At the r2SCAN level, tetragonal NbScAs2 (I41/amd, no. 141) shows a density ρ of 6.28 g/cm3, a decomposition energy ΔEd (compound minus competing phases) of 228 meV per atom and a density of states at the Fermi level of 0.53 per eV per atom.

According to r2SCAN, pyrochlore aluminum fluoride has a density ρ of 2.50 g/cm3, a decomposition energy ΔEd (compound minus competing phases) of 20 meV per atom and a crystal binding energy relative to isolated atoms of 5.41 eV/atom. As measured, AlF3 (R-3c) has a density of 3.07 g/cm³ (288 to 298 K) and a cohesive energy of 2067.5 kJ/mol (298 K, enthalpy of atomisation at 298.15 K).

According to r2SCAN+rVV10, orthorhombic PdTl2Se2 (Immm, no. 71) has a density ρ of 8.66 g/cm3, a decomposition energy ΔEd (compound minus competing phases) of 17 meV per atom, a crystal binding energy relative to isolated atoms of 3.33 eV/atom and a density of states at the Fermi level of 0.11 per eV per atom.

According to optB88-vdW, LiMgRh (P-6m2) has a density ρ of 5.05 g/cm3 and a density of states at the Fermi level of 0.70 per eV per atom.

At the r2SCAN level, fluorite-type copper dialuminide shows a density ρ of 4.14 g/cm3, a decomposition energy ΔEd (compound minus competing phases) of -51 meV per atom, a crystal binding energy relative to isolated atoms of 3.90 eV/atom and a density of states at the Fermi level of 0.27 per eV per atom. Experiment gives CuAl2 (θ, tetragonal, I4/mcm) a density of 4.34 g/cm³.

According to r2SCAN+rVV10, hexagonal CrCl3 (chromium(III) chloride) (P63/mcm, no. 193) has a density ρ of 2.83 g/cm3, a decomposition energy ΔEd (compound minus competing phases) of 42 meV per atom and a crystal binding energy relative to isolated atoms of 3.47 eV/atom. Measurements on CrCl3 (phase not stated) find a density of 2.8 g/cm³ and a cohesive energy of 3.19 eV per atom (heats of formation).

According to r2SCAN+rVV10, corundum-type Ta2Mg4O9 has a density ρ of 6.25 g/cm3, a decomposition energy ΔEd (compound minus competing phases) of -26 meV per atom and a crystal binding energy relative to isolated atoms of 6.45 eV/atom.

According to r2SCAN, triclinic Be2Li2SiTe5 (P1, no. 1) has a density ρ of 4.41 g/cm3 and a crystal binding energy relative to isolated atoms of 3.22 eV/atom.

According to r2SCAN, orthorhombic Cd2K3F7 (Cmc21, no. 36) has a density ρ of 3.82 g/cm3, a decomposition energy ΔEd (compound minus competing phases) of 5 meV per atom and a crystal binding energy relative to isolated atoms of 3.64 eV/atom.

According to r2SCAN, YPb3 (Pm-3m) has a density ρ of 10.28 g/cm3, a decomposition energy ΔEd (compound minus competing phases) of 17 meV per atom, a crystal binding energy relative to isolated atoms of 3.51 eV/atom and a density of states at the Fermi level of 0.66 per eV per atom.

According to r2SCAN, tetragonal Ti2LaSrO6 (I-42m, no. 121) has a density ρ of 5.77 g/cm3, a decomposition energy ΔEd (compound minus competing phases) of -12 meV per atom, a crystal binding energy relative to isolated atoms of 6.73 eV/atom and a density of states at the Fermi level of 0.29 per eV per atom.

According to r2SCAN+rVV10, tetragonal CsBr2Cl (cesium dibromochloride) (P4/nmm, no. 129) has a density ρ of 3.14 g/cm3 and a crystal binding energy relative to isolated atoms of 2.42 eV/atom.

At the r2SCAN+D4 level, PtAuSbTe3 (P3m1) shows a density ρ of 9.91 g/cm3, a decomposition energy ΔEd (compound minus competing phases) of 57 meV per atom and a density of states at the Fermi level of 0.41 per eV per atom.

According to r2SCAN+D4, triclinic VHgO3 (P-1, no. 2) has a density ρ of 6.95 g/cm3.

At the r2SCAN level, tetragonal CuPdSrAs2 (I-4m2, no. 119) shows a density ρ of 7.00 g/cm3, a decomposition energy ΔEd (compound minus competing phases) of 12 meV per atom, a crystal binding energy relative to isolated atoms of 3.83 eV/atom and a density of states at the Fermi level of 0.26 per eV per atom.

At the r2SCAN level, Heusler InNi2Mg (Fm-3m, no. 225) shows a density ρ of 7.44 g/cm3, a decomposition energy ΔEd (compound minus competing phases) of 13 meV per atom, a crystal binding energy relative to isolated atoms of 3.54 eV/atom and a density of states at the Fermi level of 0.57 per eV per atom.

According to r2SCAN, CaWO4 (P2/c) has a density ρ of 6.27 g/cm3, a decomposition energy ΔEd (compound minus competing phases) of 32 meV per atom and a crystal binding energy relative to isolated atoms of 6.41 eV/atom. Experimentally, CaWO4 (I41/a) has a density of 6.06 g/cm³ (phosphor).

According to r2SCAN, orthorhombic AgLa4LiO8 (Cmmm, no. 65) has a density ρ of 6.43 g/cm3, a decomposition energy ΔEd (compound minus competing phases) of -20 meV per atom and a crystal binding energy relative to isolated atoms of 6.00 eV/atom.

At the PBEsol level, LaY4Co4 (P-3m1) shows a density ρ of 5.81 g/cm3 and a density of states at the Fermi level of 1.19 per eV per atom.

At the r2SCAN level, cubic PaLiF6 (Fm-3m, no. 225) shows a density ρ of 4.19 g/cm3, a decomposition energy ΔEd (compound minus competing phases) of 15 meV per atom and a crystal binding energy relative to isolated atoms of 5.48 eV/atom.

According to PBEsol, tetragonal PbSrSb2 (P4/mmm, no. 123) has a density ρ of 7.72 g/cm3 and a density of states at the Fermi level of 0.56 per eV per atom.

According to PBEsol, SrNi3S4 (I-42m) has a density ρ of 4.57 g/cm3 and a density of states at the Fermi level of 0.93 per eV per atom.

According to r2SCAN, monoclinic La3O4Br (Cm, no. 8) has a density ρ of 5.88 g/cm3 and a crystal binding energy relative to isolated atoms of 6.53 eV/atom.

According to LDA, CaGe3 (Cmcm) has a density ρ of 5.22 g/cm3 and a density of states at the Fermi level of 0.37 per eV per atom.

At the r2SCAN level, hexagonal Os3ReY2 (P63/mmc, no. 194) shows a density ρ of 14.35 g/cm3, a decomposition energy ΔEd (compound minus competing phases) of 0 meV per atom, a crystal binding energy relative to isolated atoms of 7.00 eV/atom and a density of states at the Fermi level of 1.00 per eV per atom.

At the r2SCAN level, 2H epsilon-gallium selenide shows a density ρ of 4.80 g/cm3, a decomposition energy ΔEd (compound minus competing phases) of -95 meV per atom and a crystal binding energy relative to isolated atoms of 3.38 eV/atom. In the lab, GaSe (phase not stated) shows a density of 5.03 g/cm³ (298 K).

According to BEEF-vdW, orthorhombic Cu2MgCa2 (Immm, no. 71) has a density ρ of 3.21 g/cm3 and a density of states at the Fermi level of 0.66 per eV per atom.

At the r2SCAN+rVV10 level, monoclinic NbTaTe2I2 (Cm, no. 8) shows a density ρ of 7.47 g/cm3, a decomposition energy ΔEd (compound minus competing phases) of 26 meV per atom and a crystal binding energy relative to isolated atoms of 4.37 eV/atom.

According to r2SCAN+rVV10, Ta2CSe2 (P-3m1) has a density ρ of 10.21 g/cm3, a decomposition energy ΔEd (compound minus competing phases) of -67 meV per atom, a crystal binding energy relative to isolated atoms of 6.83 eV/atom and a density of states at the Fermi level of 0.16 per eV per atom.

At the r2SCAN level, tetragonal Au2YSi2 (I4/mmm, no. 139) shows a density ρ of 9.75 g/cm3, a decomposition energy ΔEd (compound minus competing phases) of 8 meV per atom, a crystal binding energy relative to isolated atoms of 4.64 eV/atom and a density of states at the Fermi level of 0.23 per eV per atom.

At the r2SCAN+rVV10 level, tetragonal Cd3Te2Br2 (P-4m2, no. 115) shows a density ρ of 5.35 g/cm3, a decomposition energy ΔEd (compound minus competing phases) of 54 meV per atom and a crystal binding energy relative to isolated atoms of 2.40 eV/atom.

At the r2SCAN+rVV10 level, trigonal Ca2C6P (P-3m1, no. 164) shows a density ρ of 2.48 g/cm3, a decomposition energy ΔEd (compound minus competing phases) of -53 meV per atom, a crystal binding energy relative to isolated atoms of 6.49 eV/atom and a density of states at the Fermi level of 0.17 per eV per atom.